Computed values

Ru3Ir2Co5 (P3m1) / GGA-PBEsol / energy of formation 0.09 eV/atom